Simulation summary

## triclinic CuTi3V2P6O24 in P1
r2SCAN+U results
electron effective mass at 10° from [11−1]: 15 mₑ